DFT results

crystal  system  theory  net unpaired spin on all hafnium atoms combined [electrons]  net unpaired spin on all magnesium atoms combined [electrons]  net unpaired spin on all oxygen atoms combined [electrons]  net unpaired spin on all tantalum atoms combined [electrons]
monoclinic HfO$_2$  Ta-Mg pair (Ta$_{\mathrm{Hf}}$–Mg$_{\mathrm{Hf}}$), charge -2, spin 1/2, about C1 symmetry  DFT-HSE06  0.08  0.00  0.25  0.67